Calculated properties

Crystal	Space group	Functional	Hill-averaged Poisson ratio
cubic perovskite KPbBr3	Pm-3m	PBEsol	0.340